compound; symmetry; case; theory; remark; result
C-type scandium sesquioxide; -; complex of aluminum incorporated on the scandium sublattice and zirconium incorporated on the scandium sublattice (AlSc–ZrSc), charge +1, on the Sc site with 6 O at 2.12 Å and the Sc site with 6 O at 2.08 to 2.16 Å, atom: Zr with 6 O at 2.06 to 2.16 Å, part of the defect; r2SCAN ΔSCF; such values missed their lab check, which had only other elements; "Zr 3d core-level binding energy shift relative to substitutional Zr on the Sc site in charge state +1 -0.02 eV; initial-state Zr 3d binding-energy shift with respect to the Zr_Sc defect with charge +1 -0.01 eV; final-state screening term in ΔEB(Zr 3d) relative to Zr_Sc(q = +1) -0.01 eV"
o-Hf₀.₅Zr₀.₅O₂(100)/a-SiO₂ heterostructure; -; "Zr atom (bonded to 6 O at 2.04 to 2.43 Å and 1 Zr at 3.28 Å; 2.0 Å from the defect's centre; 4.2 Å into the orthorhombic Hf0.5Zr0.5O2 from the interface) at an O vacancy (charge -2; 5.9 Å into the orthorhombic Hf0.5Zr0.5O2 from the interface) in a stack"; r2SCAN ΔSCF on HSE06 geometries; "atoms' shifts narrowly missed their lab check; one small model of the interface; the alloy is an ordered stand-in"; Zr 3d core-level binding-energy shift relative to the mean line inside the defect-free orthorhombic Hf₀.₅Zr₀.₅O₂ -2.27 eV
a-ZrO₂ on a-Al₂O₃; -; "Zr atom (bonded to 6 O at 2.07 to 2.29 Å; 2.1 Å from the defect's centre; 4.8 Å into the amorphous ZrO2 from the other interface) at an O vacancy (charge 0; 5.5 Å into the amorphous ZrO2 from the interface) in a stack"; PBEsol ΔSCF on HSE06 geometries; "atoms' shifts narrowly missed their lab check; one small model of the interface"; "ΔBE (Zr 3d, same atom, with defect minus without) -0.93 eV; Zr 3d ΔBE, initial-state part (with defect minus without, same atom) -0.40 eV; Zr 3d ΔBE, final-state part (with defect minus without, same atom) -0.53 eV"
monoclinic ZrO₂(010) slab contacted on both sides by TiN(001), with a surplus of 5.5 O atoms nm⁻²; -; "Zr atom (bonded to 6 O at 2.02 to 2.27 Å and 1 Cl at 2.57 Å; bonded to the added Cl; 3.5 Å into the monoclinic ZrO2(010) from the electrode's outer plane) at interstitial Cl (2.3 Å into the monoclinic ZrO2(010) from the electrode's outer plane) in a stack"; PBEsol ΔSCF on r2SCAN geometries; "atoms' shifts narrowly missed their lab check; one small model of the interface; a final state screened by an electron from the metal, up to 1 eV under the poorly screened one; the shift's zero is unsure by a few tenths of an eV"; "Zr 3d CLS vs. the average BE 3–5.5 Å from the metal in defect-free m-ZrO₂(010) -0.43 eV; Zr 3d binding energy shift due to initial-state effects, taking as reference the mean line 3 to 5.5 Å from the metal in the defect-free monoclinic ZrO₂(010) film -0.29 eV; final-state contribution to the Zr 3d core-level shift relative to the average line 3 to 5.5 Å from the metal in defect-free monoclinic ZrO₂(010) -0.14 eV"
HfZrO₄ (hafnium zirconate); No. 7; complex of lanthanum incorporated on the hafnium sublattice and an oxygen vacancy (LaHf–VO), polar orthorhombic phase, Hf and Zr in alternate (001) planes, charge +1, on the O site with 2 Hf at 2.04 to 2.13 Å and 1 Zr at 2.17 Å, atom: Zr with 6 O at 2.02 to 2.17 Å, 2.4 Å from the defect; r2SCAN ΔSCF; such values missed their lab check, which had only other elements; "EB(Zr 3d) − EB(Zr 3d, perfect crystal) 0.13 eV; Zr 3d initial-state CLS vs. defect-free bulk 0.13 eV; ΔEB(Zr 3d) due to final-state effects (vs. the pristine host) 0.00 eV"
cubic yttrium sesquioxide; No. 206; complex of fluorine incorporated on the oxygen sublattice and zirconium incorporated on the yttrium sublattice (FO–ZrY), charge -2, on the Y site with 6 O at 2.25 to 2.33 Å, atom: Zr with 5 O at 2.09 to 2.86 Å, part of the defect; HSE06 ΔSCF on r2SCAN geometries; "such values missed their lab check, which had only other elements; the ground state's spin is unsure"; Zr 3d core-level binding energy shift relative to substitutional Zr on the Y site in charge state +1 -3.17 eV